Crystal	Case	Theory	Outward normal displacement of I at t = 23.62 fs [Å]	Outward normal displacement of I at t = 47.47 fs [Å]	Outward normal displacement of I at t = 79.26 fs [Å]	Outward normal displacement of I at t = 122.98 fs [Å]	Outward normal displacement of I at t = 174.65 fs [Å]
Si(100)-(2×1):H surface (one H per dimer atom) after substitution of I for H at 6.8 sites/nm²	recoil ejection of I from the surface, 1.18 nm² slab at 0 K, outermost I with 1 bond to substrate Si, launched at 3.732 eV along the outward normal, single run	r2SCAN molecular dynamics	0.54	1.01	1.52	2.03	2.53